Simulation summary

- Cd₃PCl₃ (#6), on the lattice of Cd3AsCl3: r²SCAN nearest-neighbor distance averaged over all atoms 2.537 angstrom, mean distance between the phosphorus site and the 4 closest atoms 2.487 angstrom
- SrCuSeF (P4/nmm), +1.5% biaxial strain in the (001) plane, other dimensions held: r²SCAN nearest-neighbor distance averaged over all atoms 2.515 angstrom, shortest Cu–neighbor distance in the first coordination shell 2.531 angstrom, largest Cu–ligand distance in the first coordination shell 2.531 angstrom
- Au5Ga3 (P4/mmm), on the lattice of Au5Al3: r²SCAN nearest-neighbor distance averaged over all atoms 2.740 angstrom, mean distance between the gallium site and the 10 closest atoms 2.799 angstrom
- Ta₂BaAs₂O₁₁ (#166), +3% shear strain between [1-100] and [11-20]: r²SCAN nearest-neighbor distance averaged over all atoms 1.825 angstrom, shortest As–neighbor distance in the first coordination shell 1.661 angstrom, largest As–ligand distance in the first coordination shell 1.701 angstrom
- LuAlB2O6 (R-3), +2.4% biaxial strain in the (0001) plane, other dimensions held: HSE06 nearest-neighbor distance averaged over all atoms 1.535 angstrom, shortest B–neighbor distance in the first coordination shell 1.386 angstrom, largest B–ligand distance in the first coordination shell 1.386 angstrom
- alpha-Sb₂Te₃, +2.4% shear strain between [11-20] and [1-100]: HSE06+D3 nearest-neighbor distance averaged over all atoms 3.003 angstrom, shortest Te–neighbor distance in the first coordination shell 2.969 angstrom, largest Te–ligand distance in the first coordination shell 3.152 angstrom
- PdAgCo₂ (#11), on the lattice of Co2NiPd: PBEsol nearest-neighbor distance averaged over all atoms 2.409 angstrom, mean distance between the silver site and the 12 closest atoms 2.608 angstrom
- InV₂FeN (#123), spins 120° spiral: PBEsol nearest-neighbor distance averaged over all atoms 2.124 angstrom
- corundum-type V₂O₃ (#167), +3.38% shear strain between [0001] and [11-20]: r²SCAN nearest-neighbor distance averaged over all atoms 1.970 angstrom, shortest V–neighbor distance in the first coordination shell 1.969 angstrom, largest V–ligand distance in the first coordination shell 2.108 angstrom
- ZrBa₆O₈ (#225), +6.75% shear strain between [110] and [001]: HSE06 nearest-neighbor distance averaged over all atoms 2.431 angstrom, shortest Zr–neighbor distance in the first coordination shell 2.154 angstrom, largest Zr–ligand distance in the first coordination shell 2.155 angstrom
- Cu₅Pt₄Co₃ (#156), +1.5% uniaxial strain along [11-20], other dimensions held: PBEsol nearest-neighbor distance averaged over all atoms 2.527 angstrom, shortest Co–neighbor distance in the first coordination shell 2.387 angstrom, largest Co–ligand distance in the first coordination shell 2.675 angstrom
- Al₂TeO₆ (#162), +3% biaxial strain in the (11-20) plane, other dimensions held: HSE06 nearest-neighbor distance averaged over all atoms 1.912 angstrom, shortest Al–neighbor distance in the first coordination shell 1.903 angstrom, largest Al–ligand distance in the first coordination shell 1.943 angstrom
- alpha-FeBiO₃, +4.5% shear strain between [1-100] and [0001]: r²SCAN nearest-neighbor distance averaged over all atoms 2.003 angstrom, shortest Fe–neighbor distance in the first coordination shell 1.936 angstrom, largest Fe–ligand distance in the first coordination shell 2.200 angstrom
- W₃VO₈ (#71), -3.6% uniaxial strain along [001], other dimensions held: r²SCAN nearest-neighbor distance averaged over all atoms 1.928 angstrom, shortest W–neighbor distance in the first coordination shell 1.948 angstrom, largest W–ligand distance in the first coordination shell 2.049 angstrom
- Mn₄CoFe (#11), on the lattice of FeCoNi4: r²SCAN (remark: doubtful) nearest-neighbor distance averaged over all atoms 2.442 angstrom, mean distance between the manganese site and the 12 closest atoms 2.481 angstrom
- Ag2Au2Sn (P3m1), on the lattice of In2Au2Sn: r²SCAN nearest-neighbor distance averaged over all atoms 2.843 angstrom, average distance from the Ag site to the atoms in its nearest-neighbour shell 2.969 angstrom
- GeNS₃ (#148), on the lattice of SnNS3: r2SCAN+rVV10 nearest-neighbor distance averaged over all atoms 1.885 angstrom, mean distance between the germanium site and the 6 closest atoms 2.689 angstrom
- NbCu (#221), on the lattice of CuZr: PBEsol nearest-neighbor distance averaged over all atoms 2.794 angstrom, mean distance between the niobium site and the 8 closest atoms 2.794 angstrom
- Hg₂SiSe₄ (#121), on the lattice of Hg2SiS4: HSE06 nearest-neighbor distance averaged over all atoms 2.357 angstrom, average distance from the Se site to the atoms in its nearest-neighbour shell 2.257 angstrom
- CdPb₄S₅ (#71), on the lattice of Pb4CdSe5: HSE06 nearest-neighbor distance averaged over all atoms 2.906 angstrom, mean distance between the sulfur site and the 6 closest atoms 3.044 angstrom
- wurtzite-derived Mg₂PN₃, +2.4% biaxial strain in the (100) plane, other dimensions held: HSE06 nearest-neighbor distance averaged over all atoms 1.790 angstrom, shortest N–neighbor distance in the first coordination shell 1.621 angstrom, largest N–ligand distance in the first coordination shell 1.707 angstrom
- NiNb₂Ta₃ (#65), on the lattice of Ta3V2Ni: r²SCAN nearest-neighbor distance averaged over all atoms 2.617 angstrom, mean distance between the niobium site and the 14 closest atoms 2.894 angstrom
- K₂O, free-standing 2D crystal, on the lattice of Tl2O: r²SCAN nearest-neighbor distance averaged over all atoms 2.470 angstrom, vertical distance between the top and bottom atoms 2.803 angstrom, mean distance between the potassium site and the 3 closest atoms 2.470 angstrom
- RhCoPtAl (Pmmm), spins 120° spiral: PBEsol nearest-neighbor distance averaged over all atoms 2.590 angstrom
- Al₇InN₂P₆ (#25), +2.4% uniaxial strain along [010], other dimensions held: r²SCAN nearest-neighbor distance averaged over all atoms 2.191 angstrom, shortest Al–neighbor distance in the first coordination shell 2.009 angstrom, largest Al–ligand distance in the first coordination shell 2.426 angstrom
- Fe₅Mn₂Ti (#139), +3% biaxial strain in the (001) plane, other dimensions held: r²SCAN (remark: doubtful) nearest-neighbor distance averaged over all atoms 2.607 angstrom, shortest Mn–neighbor distance in the first coordination shell 2.607 angstrom, largest Mn–ligand distance in the first coordination shell 2.748 angstrom
- SnAu₂ (#225): r²SCAN nearest-neighbor distance averaged over all atoms 2.788 angstrom, unit-cell edge length a 6.438 angstrom, mean distance between the tin site and the 8 closest atoms 2.788 angstrom
- hexagonal NbB₂, +3% shear strain between [11-20] and [0001]: r²SCAN nearest-neighbor distance averaged over all atoms 1.998 angstrom, shortest B–neighbor distance in the first coordination shell 1.792 angstrom, largest B–ligand distance in the first coordination shell 1.792 angstrom
- Cs2KAg3O6 (C2/m), on the lattice of KRb2Ag3O6: r²SCAN nearest-neighbor distance averaged over all atoms 2.215 angstrom, mean distance between the cesium site and the 10 closest atoms 2.981 angstrom
- Ru6PtPd (Fm-3m), on the lattice of Fe6PtPd: PBEsol nearest-neighbor distance averaged over all atoms 2.596 angstrom, mean distance between the ruthenium site and the 12 closest atoms 2.596 angstrom
- InGa3Al3As7 (R3m), -2.25% biaxial strain in the (0001) plane, other dimensions held: HSE06 nearest-neighbor distance averaged over all atoms 2.439 angstrom, shortest In–neighbor distance in the first coordination shell 2.533 angstrom, largest In–ligand distance in the first coordination shell 2.606 angstrom
- Hg2Cd3SSe4 (R3m), on the lattice of Hg2Zn3SSe4: HSE06 nearest-neighbor distance averaged over all atoms 2.517 angstrom, mean distance between the cadmium site and the 4 closest atoms 2.531 angstrom